DFT results

Pd7ZnAs2Te2 (I4/mmm), neutral Pd vacancy (6-fold site), 24-atom cell, from the pure elements
functional: r²SCAN
remark: doubtful
ΔE<sub>f</sub>: 1.86 eV